Calculated properties

NbV2O6 in P1 was studied in r2SCAN+U, where its elastic constant C11 equals 266 GPa, its elastic constant C12 equals 99.8 GPa, its elastic constant C13 equals 100 GPa, its elastic constant C22 equals 220 GPa, its elastic constant C23 equals 99.5 GPa and its elastic constant C33 equals 292 GPa. Sr4Ti3NbO12 in Im-3m was studied in r2SCAN+U, where its occupation n_3d per Ti atom equals 2.0, its Ti 3d-band center vs. EF (occupied states) equals -5.75 eV, its occupation n_4d per Nb atom equals 2.7, its Nb 4d-band center vs. EF (occupied states) equals -6.84 eV, its occupation n_2p per O atom equals 5.1 and its O 2p-band center vs. EF (occupied states) equals -5.25 eV. Within r2SCAN, Pb2Cm2O7 in Fd-3m is found to have an EFG Vzz (Pb) of 23.7 ×10²¹ V/m² and a Pb quadrupolar asymmetry parameter ηQ of 0.00. TaPtCuZn in F-43m was studied in r2SCAN, where its interband imaginary permittivity ε″ at 0.5 eV equals 0.03, its interband imaginary permittivity ε″ at 0.75 eV equals 6.0, its interband imaginary permittivity ε″ at 1 eV equals 20, its interband imaginary permittivity ε″ at 1.25 eV equals 28, its interband imaginary permittivity ε″ at 1.5 eV equals 42 and its interband imaginary permittivity ε″ at 2 eV equals 25. Y2Ag3Si in Fmmm was studied in r2SCAN, where its optical dielectric constant (real part, 633 nm) equals -6.8 and its ε2 at 633 nm equals 11. Sc2Co5InB2 in P4/mbm was studied in r2SCAN, where its electronic DOS at the Fermi energy equals 0.31 per eV per atom. Within r2SCAN+rVV10, Y5RhTe4 in I4/mmm is found to have an yttrium 4d density of states at the Fermi energy per eV per yttrium atom of 0.71, a rhodium 4d density of states at the Fermi energy per eV per rhodium atom of 0.25, a tellurium 5s density of states at the Fermi energy per eV per tellurium atom of 0.005 and a tellurium 5p density of states at the Fermi energy per eV per tellurium atom of 0.075. ordered CaMg0.2Zn0.8 in P4/mmm was studied in r2SCAN, where its optical dielectric constant (real part, 633 nm) equals -6.2 and its ε2 at 633 nm equals 10. Cs2Ag2ZrSe4 in C222 was studied in r2SCAN+rVV10, where its a-axis hole mass mh,a equals 0.64 m₀, its m*h,∥c equals 0.70 m₀ and its mh* along b equals 5.4 m₀. Cu3SbF12 in Im-3m was studied in r2SCAN, where its copper 3d density of states at the Fermi energy per eV per copper atom equals 1.47, its antimony 5s density of states at the Fermi energy per eV per antimony atom equals 0.004, its antimony 5p density of states at the Fermi energy per eV per antimony atom equals 0.034 and its fluorine 2p density of states at the Fermi energy per eV per fluorine atom equals 0.10. NpO2(SeO3) in P21/m was studied in r2SCAN+rVV10, where its magnetic moment equals 0.00 μB/atom. MgMnAu2O6 in C2/c was studied in r2SCAN+U, where its energy above the convex hull equals 166 meV/atom, its ρ_calc equals 8.06 g/cm³ and its formation energy with SOC equals -1.165 eV per atom. NiPd4ZnGa2 in P4/mmm was studied in r2SCAN, where its average Bader volume of Ni equals 11.3 Å³, its average Bader volume of Pd equals 16.2 Å³, its average Bader volume of Zn equals 10.8 Å³ and its average Bader volume of Ga equals 11.7 Å³. Within r2SCAN, Mg2PaOsO8 in Cmmm is found to have a magnetic moment of 0.00 μB/atom. Within r2SCAN+U, Ca2LaCu2GaO7 in P1 is found to have a ΔHf of -2.41 eV per atom. Within r2SCAN, Ni6Cu5Sn in Cmmm is found to have a ΔHf of 0.02 eV per atom. Ba8In2Bi in C2/m was studied in r2SCAN, where its spontaneous magnetization equals 0.064 T and its spin polarization P at the Fermi energy equals 79 %. Within r2SCAN+U, Tl3Co(NO2)6 in Fm-3 is found to have an elastic constant C11 of 57.8 GPa, an elastic constant C12 of 12.3 GPa and an elastic constant C44 of 6.6 GPa. Within r2SCAN+rVV10, IrH2F6 in P21/c is found to have an antiferromagnetic-to-paramagnetic transition temperature of 3.1 K, a mean-field transition temperature TMF of 4.5 K, a Curie-Weiss temperature θCW of 0.30 K, a spin-wave bandwidth of 3.6 meV, a highest magnon speed of 0.92 km/s and a magnon velocity (minimum) of 0.43 km/s. Within r2SCAN+U, Fe(SO4)2 in P1 is found to have a shear modulus of 21.5 GPa, a modulus of elasticity in tension of 52.7 GPa, a Poisson's ratio of 0.22, a ρ_calc of 2.82 g/cm³, a bulk modulus of elasticity of 31.7 GPa and a universal elastic anisotropy index of 0.46. InBi5 in Cmmm was studied in r2SCAN+rVV10, where its ρλ along the worst axis equals 14.5 ×10⁻¹⁶ Ω m². Ti6CP2 in C2/m was studied in r2SCAN, where its interband imaginary permittivity ε″ at 0.5 eV equals 54, its interband imaginary permittivity ε″ at 0.75 eV equals 28, its interband imaginary permittivity ε″ at 1 eV equals 28, its interband imaginary permittivity ε″ at 1.25 eV equals 26, its interband imaginary permittivity ε″ at 1.5 eV equals 24 and its interband imaginary permittivity ε″ at 2 eV equals 20. V5As4 in I4/m was studied in r2SCAN, where its mean net atomic charge of V from Bader analysis equals 0.85 e and its mean net atomic charge of As from Bader analysis equals -1.06 e. LaRh5Sb2 in Immm was studied in r2SCAN, where its EFG Vzz (La) equals 6.95 ×10²¹ V/m², its La quadrupolar asymmetry parameter ηQ equals 0.68, its magnitude of e²qQ/h at the La site equals 34.6 MHz, its highest La NQR frequency equals 7.06 MHz, its EFG Vzz (Sb) equals 12.1 ×10²¹ V/m² and its Sb quadrupolar asymmetry parameter ηQ equals 0.27. Within r2SCAN+rVV10 shifted to the HSE06 gap, Ca3Ce2ThP6 in C2/m is found to have a theoretical absorption onset relative to the band gap of 0.40 eV, an E_onset (direct absorption, α = 10/μm) of 1.58 eV, an α at 589 nm (direct transitions only) of 52 per μm and an ideal solar cell efficiency for a 0.5 μm thick absorber with direct absorption only of 21.6 %. SrFe2Al9 in P6/mmm was studied in r2SCAN, where its mean net atomic charge of Sr from Bader analysis equals 1.37 e, its mean net atomic charge of Fe from Bader analysis equals -5.03 e and its mean net atomic charge of Al from Bader analysis equals 0.97 e. YHgTl in P-3m1 was studied in r2SCAN, where its spectral reflectance R(λ) at 450 nm equals 57 %, its spectral reflectance R(λ) at 550 nm equals 58 %, its spectral reflectance R(λ) at 633 nm equals 58 % and its spectral reflectance R(λ) at 650 nm equals 59 %. Within r2SCAN, KBeAmF6 in P21/m is found to have a magnetic moment of 0.00 μB/atom. Within r2SCAN, Ca2Ni2Zn in C2/c is found to have an occupation n_3d per Ni atom of 9.1, a Ni 3d-band center vs. EF (occupied states) of -1.51 eV, an occupation n_3d per Zn atom of 10 and a Zn 3d-band center vs. EF (occupied states) of -7.16 eV. Cu2CoSeO6 in P-1 was studied in r2SCAN+U, where its hole eff. mass (18° from bc-plane normal) equals 5.6 m₀, its mh* (17° from b) equals 9.0 m₀ and its valence-band hole effective mass at an angle of 4° to the reciprocal axis c* equals 36 m₀. Within r2SCAN, Pd8Sn in I4/mmm is found to have an electronic DOS at the Fermi energy of 0.98 per eV per atom. Within r2SCAN+rVV10, Cs2TiSe4 in C2/m is found to have a CB effective mass me* at 6° from the a* direction of 3.0 m₀, an electron effective mass me* at 6° from c of 8.0 m₀ and an electron mass parallel to the b-axis of 13 m₀.